{"formula": "a-InGaZnO (In:Ga:Zn = 2:3:1)", "case": "O atom (bonded to 1 In and 2 Ga; to 1 In, 1 Ga and 1 Zn without the defect; 3.20 Å from the defect) at interstitial H (charge +1; as a hydroxyl; nearest metals Ga at 2.5 Å, In at 2.6 Å, Zn at 2.7 Å, In at 2.8 Å and Ga at 2.8 Å)", "xc": "r2SCAN meta-GGA", "remark": "such values missed their lab check; a learned potential made the glass", "¹⁷O quadrupole coupling C_Q (eQV_zz/h) [MHz]": 3.72, "EFG tensor asymmetry": 0.84}
{"formula": "a-InGaZnO (In:Ga:Zn = 1:4:1)", "case": "O atom (bonded to 3 Ga; 1.67 Å from the defect) at interstitial H (charge -1; as a hydroxyl; nearest metals Ga at 2.3 Å, Ga at 2.4 Å, Ga at 2.6 Å, Ga at 2.7 Å and Ga at 2.8 Å)", "xc": "r2SCAN meta-GGA", "remark": "such values missed their lab check; a learned potential made the glass; metals trap two of the electrons, and in HSE06 such forms are almost never as stable as charge +1; includes a lasting rearrangement of the glass", "¹⁷O quadrupole coupling C_Q (eQV_zz/h) [MHz]": 4.13, "EFG tensor asymmetry": 0.22}
{"formula": "amorphous In-Ga-Zn oxide (In:Ga:Zn = 1:3:6)", "case": "O atom (bonded to 4 Zn; 2.91 Å from the defect) at an O vacancy holding two H (charge 0; as two H on metals; the missing O was bonded to 1 Ga and 3 Zn; nearest metals Ga at 1.6 Å, Zn at 2.1 Å, Zn at 2.2 Å, Zn at 2.7 Å and Zn at 3.4 Å)", "xc": "HSE06 on r2SCAN geometries", "remark": "such values missed their lab check; a learned potential made the glass", "¹⁷O quadrupole coupling C_Q (eQV_zz/h) [MHz]": -1.33}
{"formula": "amorphous In-Zn oxide (In:Zn = 1:2)", "case": "O atom (bonded to 1 In and 3 Zn; 3.76 Å from the defect) (the higher in coupling of 2 such) at an O vacancy (charge 0; the missing O was bonded to 1 In and 3 Zn; nearest metals Zn at 1.7 Å, In at 2.4 Å, Zn at 2.4 Å, Zn at 2.7 Å and Zn at 3.0 Å)", "xc": "HSE06 on r2SCAN geometries", "remark": "such values missed their lab check; a learned potential made the glass", "¹⁷O quadrupole coupling C_Q (eQV_zz/h) [MHz]": 2.86}
{"formula": "amorphous gallium zinc oxide with an atomic Ga:Zn ratio of 2:1", "case": "O atom (bonded to 3 Ga; 2.87 Å from the defect) at an O vacancy holding one H (charge +1; as H on metal; the missing O was bonded to 2 Ga and 2 Zn; nearest metals Zn at 1.9 Å, Ga at 1.9 Å, Zn at 2.4 Å, Ga at 2.4 Å and Zn at 3.4 Å)", "xc": "r2SCAN meta-GGA", "remark": "such values missed their lab check; a learned potential made the glass", "¹⁷O quadrupole coupling C_Q (eQV_zz/h) [MHz]": 5.97, "EFG tensor asymmetry": 0.36}
{"formula": "a-InGaZnO (In:Ga:Zn = 10:1:1)", "case": "O atom (bonded to 4 In at 2.07 to 2.37 Å), defect-free, melt-quenched sample 5", "xc": "r2SCAN with semicore states", "remark": "such values missed their lab check; a learned potential made the glass", "¹⁷O quadrupole coupling C_Q (eQV_zz/h) [MHz]": 1.97}
{"formula": "amorphous In-Ga-Zn oxide (In:Ga:Zn = 2:1:3)", "case": "O atom (bonded to 3 In and 1 Zn; to 3 In without the defect; 3.62 Å from the defect) at an O vacancy holding two H (charge +2; as one H on metal and a hydroxyl; the missing O was bonded to 2 In and 2 Zn; nearest metals In at 2.1 Å, In at 2.2 Å, Zn at 2.6 Å, Zn at 3.1 Å and Zn at 3.2 Å)", "xc": "r2SCAN meta-GGA", "remark": "such values missed their lab check; a learned potential made the glass", "¹⁷O quadrupole coupling C_Q (eQV_zz/h) [MHz]": 1.16, "EFG tensor asymmetry": 0.44}
{"formula": "amorphous In-Ga oxide (In:Ga = 1:5)", "case": "O atom (bonded to 3 Ga; 3.73 Å from the defect) at an O vacancy (charge +2; the missing O was bonded to 3 Ga; nearest metals Ga at 2.0 Å, Ga at 2.0 Å, Ga at 2.3 Å, Ga at 2.8 Å and Ga at 3.0 Å)", "xc": "HSE06 on r2SCAN geometries", "remark": "such values missed their lab check; a learned potential made the glass", "¹⁷O quadrupole coupling C_Q (eQV_zz/h) [MHz]": 4.01}
{"formula": "amorphous indium zinc oxide with an atomic In:Zn ratio of 1:3", "case": "O atom (bonded to 4 In; 2.74 Å from the defect) at an O vacancy (charge +2; the missing O was bonded to 2 In and 2 Zn; nearest metals Zn at 2.1 Å, Zn at 2.5 Å, In at 2.5 Å, Zn at 2.9 Å and In at 2.9 Å)", "xc": "LAK on r2SCAN geometries", "remark": "such values missed their lab check; a learned potential made the glass; includes a lasting rearrangement of the glass", "¹⁷O quadrupole coupling C_Q (eQV_zz/h) [MHz]": 2.00}
{"formula": "amorphous gallium zinc oxide with an atomic Ga:Zn ratio of 5:1", "case": "O atom (bonded to 2 Ga and 1 Zn; 2.58 Å from the defect) at an O vacancy holding one H (charge +1; as H on metal; the missing O was bonded to 3 Ga; nearest metals Ga at 1.6 Å, Ga at 1.9 Å, Ga at 2.3 Å, Ga at 3.2 Å and Ga at 3.6 Å)", "xc": "r2SCAN meta-GGA", "remark": "such values missed their lab check; a learned potential made the glass; includes a lasting rearrangement of the glass", "¹⁷O quadrupole coupling C_Q (eQV_zz/h) [MHz]": -3.38, "EFG tensor asymmetry": 0.82}
{"formula": "amorphous gallium zinc oxide with an atomic Ga:Zn ratio of 1:1", "case": "O atom (bonded to 3 Ga at 1.86 to 2.03 Å), defect-free, melt-quenched sample 8", "xc": "r2SCAN with semicore states", "remark": "such values missed their lab check; a learned potential made the glass; the sign means little, as η is near 1", "¹⁷O quadrupole coupling C_Q (eQV_zz/h) [MHz]": 5.05}
{"formula": "a-InGaZnO (In:Ga:Zn = 1:2:1)", "case": "O atom (bonded to 1 In and 3 Ga; 3.38 Å from the defect) at an O vacancy with one H 2.3 Å away (charge -1; as H on metal; the missing O was bonded to 1 In, 2 Ga and 1 Zn; the metals nearest to the vacant site are Ga at 1.6 Å, In at 1.7 Å, Ga at 2.5 Å, Zn at 2.6 Å and In at 3.7 Å)", "xc": "LAK on r2SCAN geometries", "remark": "such values missed their lab check; a learned potential made the glass; metals trap two of the electrons, and in HSE06 such forms are almost never as stable as charge +1", "¹⁷O quadrupole coupling C_Q (eQV_zz/h) [MHz]": 3.77}
{"formula": "amorphous gallium zinc oxide with an atomic Ga:Zn ratio of 1:5", "case": "O atom (bonded to 4 Zn; 3.47 Å from the defect) at interstitial H (charge +1; as a hydroxyl; nearest metals Zn at 2.3 Å, Zn at 2.3 Å, Zn at 2.4 Å, Zn at 2.6 Å and Zn at 2.9 Å)", "xc": "LAK on r2SCAN geometries", "remark": "such values missed their lab check; a learned potential made the glass", "¹⁷O quadrupole coupling C_Q (eQV_zz/h) [MHz]": -2.49}
{"formula": "amorphous In-Ga-Zn oxide (In:Ga:Zn = 5:1:6)", "case": "O atom (bonded to 4 In; 3.99 Å from the defect) at interstitial H (charge +1; as a hydroxyl; nearest metals Zn at 2.4 Å, Ga at 2.5 Å, In at 2.7 Å, In at 2.7 Å and In at 3.0 Å)", "xc": "LAK on r2SCAN geometries", "remark": "such values missed their lab check; a learned potential made the glass; includes a lasting rearrangement of the glass", "¹⁷O quadrupole coupling C_Q (eQV_zz/h) [MHz]": 1.79}
{"formula": "amorphous In-Ga oxide (In:Ga = 2:1)", "case": "O atom (bonded to 2 In and 1 Ga; 2.84 Å from the defect) at interstitial H (charge -1; as a hydroxyl; nearest metals In at 2.5 Å, In at 2.7 Å, In at 2.7 Å, In at 2.7 Å and In at 2.8 Å)", "xc": "LAK on r2SCAN geometries", "remark": "such values missed their lab check; a learned potential made the glass; metals trap two of the electrons, and in HSE06 such forms are almost never as stable as charge +1; includes a lasting rearrangement of the glass", "¹⁷O quadrupole coupling C_Q (eQV_zz/h) [MHz]": 4.64}
{"formula": "a-InGaZnO (In:Ga:Zn = 3:1:2)", "case": "O atom (bonded to 2 In, 1 Ga and 1 Zn; to 1 In, 1 Ga and 1 Zn without the defect; 2.54 Å from the defect) at an O vacancy holding two H (charge 0; as two H on metals; the missing O was bonded to 1 In and 2 Zn; nearest metals Zn at 2.0 Å, In at 2.0 Å, Zn at 2.3 Å, In at 3.2 Å and Ga at 3.5 Å)", "xc": "LAK on r2SCAN geometries", "remark": "such values missed their lab check; a learned potential made the glass", "¹⁷O quadrupole coupling C_Q (eQV_zz/h) [MHz]": 3.46}
{"formula": "a-InGaZnO (In:Ga:Zn = 3:1:1)", "case": "O atom (bonded to 3 In; 3.91 Å from the defect) at an O vacancy (charge +2; the missing O was bonded to 2 In and 2 Zn; nearest metals Zn at 2.1 Å, In at 2.2 Å, In at 2.4 Å, Zn at 3.1 Å and In at 3.8 Å)", "xc": "LAK on r2SCAN geometries", "remark": "such values missed their lab check; a learned potential made the glass", "¹⁷O quadrupole coupling C_Q (eQV_zz/h) [MHz]": 4.57}
{"formula": "amorphous In-Ga-Zn oxide (In:Ga:Zn = 1:1:2)", "case": "O atom (bonded to 1 In, 1 Ga and 1 Zn at 1.88 to 2.14 Å), defect-free, quenched sample 8", "xc": "r2SCAN with semicore states", "remark": "such values missed their lab check; a learned potential made the glass", "¹⁷O quadrupole coupling C_Q (eQV_zz/h) [MHz]": 3.46}
{"formula": "amorphous indium zinc oxide with an atomic In:Zn ratio of 1:1", "case": "O atom (bonded to 2 In and 2 Zn at 2.03 to 2.20 Å), defect-free, melt-quenched sample 7", "xc": "r2SCAN with semicore states", "remark": "such values missed their lab check; a learned potential made the glass", "¹⁷O quadrupole coupling C_Q (eQV_zz/h) [MHz]": -2.68}
{"formula": "a-InGaZnO (In:Ga:Zn = 3:2:1)", "case": "O atom (bonded to 2 In and 2 Ga; to 1 In and 2 Ga without the defect; 3.93 Å from the defect) at interstitial H (charge -1; as a hydroxyl; nearest metals Ga at 2.4 Å, Ga at 2.5 Å, In at 2.6 Å, In at 2.9 Å and Ga at 3.3 Å)", "xc": "HSE06 on r2SCAN geometries", "remark": "such values missed their lab check; a learned potential made the glass; metals trap two of the electrons, and in HSE06 such forms are almost never as stable as charge +1", "¹⁷O quadrupole coupling C_Q (eQV_zz/h) [MHz]": -1.47}
{"formula": "amorphous Ga-Zn oxide (Ga:Zn = 1:2)", "case": "O atom (bonded to 1 Ga and 3 Zn; 3.64 Å from the defect) at an O vacancy (charge 0; the missing O was bonded to 1 Ga and 3 Zn; nearest metals Zn at 1.4 Å, Zn at 1.8 Å, Zn at 1.8 Å, Ga at 3.2 Å and Zn at 3.2 Å)", "xc": "LAK on r2SCAN geometries", "remark": "such values missed their lab check; a learned potential made the glass; includes a lasting rearrangement of the glass; the sign means little, as η is near 1", "¹⁷O quadrupole coupling C_Q (eQV_zz/h) [MHz]": -2.46}
{"formula": "a-InGaZnO (In:Ga:Zn = 1:3:2)", "case": "O atom (bonded to 2 Ga and 1 Zn at 1.83 to 1.97 Å), defect-free, melt-quenched sample 6", "xc": "LAK on r2SCAN geometries", "remark": "such values missed their lab check; a learned potential made the glass", "¹⁷O quadrupole coupling C_Q (eQV_zz/h) [MHz]": 4.35}
{"formula": "amorphous indium zinc oxide with an atomic In:Zn ratio of 5:1", "case": "O atom (bonded to 4 In; 3.00 Å from the defect) at an O vacancy (charge 0; the missing O was bonded to 2 In and 1 Zn; nearest metals In at 1.2 Å, In at 2.1 Å, Zn at 2.2 Å, Zn at 3.1 Å and In at 3.4 Å)", "xc": "r2SCAN meta-GGA", "remark": "such values missed their lab check; a learned potential made the glass", "¹⁷O quadrupole coupling C_Q (eQV_zz/h) [MHz]": 2.05, "EFG tensor asymmetry": 0.73}
{"formula": "a-InGaZnO (In:Ga:Zn = 2:1:2)", "case": "O atom (bonded to 2 In and 2 Zn; 2.92 Å from the defect) at interstitial H (charge +1; as a hydroxyl; nearest metals Zn at 2.4 Å, Zn at 2.5 Å, Zn at 2.5 Å, In at 2.6 Å and In at 3.0 Å)", "xc": "HSE06 on r2SCAN geometries", "remark": "such values missed their lab check; a learned potential made the glass; includes a lasting rearrangement of the glass", "¹⁷O quadrupole coupling C_Q (eQV_zz/h) [MHz]": 2.07}